| Formula | Symmetry | Functional | DD-r²SCANH direct–fundamental gap difference E$_{g}$,dir − E$_{g}$ [eV] |
|---|---|---|---|
| CaNbO$_{3}$(OH) | P2$_{1}$ | DD-r²SCANH with spin-orbit coupling | 0.00 |
| cubic K$_{2}$LiAlF$_{6}$ | Fm$\bar{3}$m | DD-r²SCANH | 0.00 |
| Tl2MgI2Cl2 | I4/mmm | DD-r²SCANH with spin-orbit coupling | 0.00 |
| YbZrO$_{3}$ | R3c | DD-r²SCANH with spin-orbit coupling | 0.04 |
| Sr$_{3}$W$_{2}$O$_{9}$ | C2/c | DD-r²SCANH with spin-orbit coupling | 0.03 |
| CdIBr | P6$_{3}$mc | DD-r²SCANH with spin-orbit coupling | 0.00 |
| Sn$_{2}$(BF$_{4}$)IF$_{2}$ | P1 | DD-r²SCANH with spin-orbit coupling | 0.14 |
| dipotassium trisulfide | Cmc2$_{1}$ | DD-r²SCANH | 0.05 |